{"compound": "fluorine at the sigma-3 (110) CSL twist boundary of body-centred cubic Mo", "system": "Γ = 1/0.84 atoms/nm²", "method": "r²SCAN", "remark": "this method missed its lab check", "segregation energy from a substitutional site in bulk Mo (negative if bound) (most stable site) [eV]": -0.83}